DFT results

compound & symmetry & system & theory & remark & result \\
\hline
trigonal Zr$_{2}$HfSSe$_{5}$ & P3m1 & - & rev-vdW-DF2 & doubtful: the gap is so narrow that the bands may be inverted & harmonic average of the effective mass of holes over crystal directions 0.252 m₀ \\
PbSb2O6 & P-31m & -4.5% biaxial strain in the (0001) plane, other dimensions held & DFT (r2SCAN) & - & harmonic average of the effective mass of holes over crystal directions 0.617 m₀; strain energy E$_{s}$ 75.36 meV atom⁻¹; average in-plane stress (σ$_{xx}$ + σ$_{yy}$)/2 (tensile > 0) -19.60 GPa \\
NaMnPO5 & P-1 & +4.5% shear strain between [001] and [010] & DFT-PBEsol & doubtful & harmonic average of the effective mass of holes over crystal directions 1.323 m₀ \\
trigonal SnHf$_{3}$S$_{7}$Se & P3m1 & - & r²SCAN+D3(BJ) & - & harmonic average of the effective mass of holes over crystal directions 0.333 m₀; median of the optical transition energies 5.235 eV \\
triclinic Sn$_{6}$H$_{16}$O$_{4}$P$_{2}$ & P$\bar{1}$ & (100)-plane biaxial strain: +1.5%, cell clamped out of plane & rVV10 & doubtful: it relaxed to a cell whose proportions differ from the given one's by over 8% & harmonic average of the effective mass of holes over crystal directions 1.470 m₀; strain energy E$_{s}$ 0.812 meV atom⁻¹; average in-plane stress (σ$_{xx}$ + σ$_{yy}$)/2 (tensile > 0) 0.553 GPa \\
Mg2Pb5S5Se2 & Cm & -3% uniaxial strain along [010] & DFT (r2SCAN) & - & harmonic average of the effective mass of holes over crystal directions 0.296 m₀; strain energy E$_{s}$ 4.940 meV atom⁻¹; uniaxial stress (tension positive) -2.099 GPa \\
rhombohedral LaFCl$_{2}$ & R3m & - & rev-vdW-DF2 & - & harmonic average of the effective mass of holes over crystal directions 1.116 m₀ \\
GaAl4BP6 & Cm & +3% uniaxial strain along [010], other dimensions held & DFT-PBEsol & - & harmonic average of the effective mass of holes over crystal directions 0.368 m₀; strain energy E$_{s}$ 7.911 meV atom⁻¹; uniaxial stress (tension positive) 4.432 GPa \\
Li2InScSSe3 & P1 & on the lattice of Li2InAlSSe3 & DFT (r2SCAN) & doubtful & harmonic average of the effective mass of holes over crystal directions 1.022 m₀ \\
C14H4Br10 & P-1 & - & r²SCAN+D3(BJ) & - & harmonic average of the effective mass of holes over crystal directions 1.966 m₀ \\
orthorhombic CH$_{3}$GeNO & Pnma & - & r²SCAN+D3(BJ) & - & harmonic average of the effective mass of holes over crystal directions 2.613 m₀ \\
orthorhombic nitrogen & Immm & - & rev-vdW-DF2 & doubtful: it relaxed to a cell whose proportions differ from the given one's by over 8% & harmonic average of the effective mass of holes over crystal directions 6.117 m₀ \\
trigonal AlCuSc$_{2}$O$_{5}$ & P3m1 & - & r²SCAN+rVV10 & doubtful & harmonic average of the effective mass of holes over crystal directions 3.659 m₀ \\
orthorhombic SnAuYS$_{3}$ & Cmcm & (001)-plane biaxial strain: +0.75% & DFT (r2SCAN) & - & harmonic average of the effective mass of holes over crystal directions 0.368 m₀; strain energy E$_{s}$ 0.653 meV atom⁻¹; average in-plane stress (σ$_{xx}$ + σ$_{yy}$)/2 (tensile > 0) 0.627 GPa \\
monoclinic As$_{4}$S$_{2}$TeSeCl$_{4}$ & Cm & - & DFT (LDA) & - & harmonic average of the effective mass of holes over crystal directions 1.425 m₀ \\
α-alane & - & at 15 GPa & WC & - & harmonic average of the effective mass of holes over crystal directions 0.642 m₀ \\
tetragonal NbRb$_{2}$SeCl$_{5}$ & I4mm & - & DFT-PBEsol & - & harmonic average of the effective mass of holes over crystal directions 1.234 m₀; median of the optical transition energies 5.489 eV \\
rhombohedral AgK$_{4}$RbAs$_{2}$ & R$\bar{3}$m & - & hybrid DFT (HSE06) & doubtful & harmonic average of the effective mass of holes over crystal directions 0.961 m₀ \\
triclinic C$_{14}$H$_{14}$PtO$_{16}$ & P$\bar{1}$ & - & DFT (r2SCAN) & doubtful & harmonic average of the effective mass of holes over crystal directions 4.891 m₀ \\
monoclinic CdZnSe$_{4}$ & P2$_{1}$/c & - & DFT-PBEsol & - & harmonic average of the effective mass of holes over crystal directions 0.359 m₀ \\
orthorhombic Mo$_{3}$WS$_{2}$Te$_{6}$ & Imm2 & - & rev-vdW-DF2 & doubtful: two programs disagree under rev-vdW-DF2 & harmonic average of the effective mass of holes over crystal directions 1.658 m₀ \\
BaCu2O2 & I41/amd & -1% uniaxial strain along [100] & DFT-PBEsol & - & harmonic average of the effective mass of holes over crystal directions 0.852 m₀; strain energy E$_{s}$ 0.485 meV atom⁻¹; uniaxial stress (tension positive) -0.811 GPa \\
orthorhombic sodium tantalate & Pnma & at 3 GPa & DFT-PBEsol & doubtful & harmonic average of the effective mass of holes over crystal directions 2.397 m₀ \\
MgGaF5 & C2/c & -3.6% biaxial strain in the (100) plane & DFT-PBEsol & - & harmonic average of the effective mass of holes over crystal directions 3.655 m₀; strain energy E$_{s}$ 23.12 meV atom⁻¹; average in-plane stress (σ$_{xx}$ + σ$_{yy}$)/2 (tensile > 0) -9.277 GPa \\
Ba2AlTaO6 & Fm-3m & - & DFT (r2SCAN) & doubtful & harmonic average of the effective mass of holes over crystal directions 1.215 m₀ \\
Ba2HfSnS6 & Pmn21 & - & DFT-PBEsol & - & harmonic average of the effective mass of holes over crystal directions 0.759 m₀ \\
Ge2SeTe & Pmn21 & +2.4% biaxial strain in the (010) plane & r²SCAN+rVV10 & - & harmonic average of the effective mass of holes over crystal directions 0.348 m₀; strain energy E$_{s}$ 6.921 meV atom⁻¹; average in-plane stress (σ$_{xx}$ + σ$_{yy}$)/2 (tensile > 0) 1.774 GPa \\
trigonal Bi$_{2}$SrO$_{6}$ & P$\bar{3}$1m & at 5 GPa & MS-PBEl & - & harmonic average of the effective mass of holes over crystal directions 3.886 m₀ \\
monoclinic Si$_{2}$H$_{2}$Cl$_{4}$ & P2$_{1}$/c & +1.5% [001] uniaxial strain, lateral dimensions fixed & LAK & doubtful & harmonic average of the effective mass of holes over crystal directions 6.684 m₀ \\
monoclinic Ga$_{5}$InP$_{2}$As$_{4}$ & Pm & - & DFT-PBEsol & - & harmonic average of the effective mass of holes over crystal directions 0.095 m₀ \\
YSeS & Cm & - & DFT-PBEsol & - & harmonic average of the effective mass of holes over crystal directions 0.825 m₀; Hill shear modulus 26.07 GPa; modulus of elasticity (Hill average) 69.48 GPa; Poisson's ratio (Hill) 0.333; polycrystalline longitudinal sound velocity 4.737 km/s \\
rhombohedral ZnCd$_{4}$S$_{5}$ & R3m & (0001)-plane biaxial strain: +2.4%, cell clamped out of plane & DFT-PBEsol & - & harmonic average of the effective mass of holes over crystal directions 0.290 m₀; strain energy E$_{s}$ 10.35 meV atom⁻¹; average in-plane stress (σ$_{xx}$ + σ$_{yy}$)/2 (tensile > 0) 3.083 GPa \\